Computed values

crystal	functional	remark	barrier to pass through the sheet from its deepest site [eV]
one Nb atom on a free-standing pristine PtS₂ monolayer with the octahedral 1T structure	RPBE on r²SCAN+rVV10 geometries	not checked against measurements; at its deepest site the atom has taken the place of one Pt, which it pushed off	2.21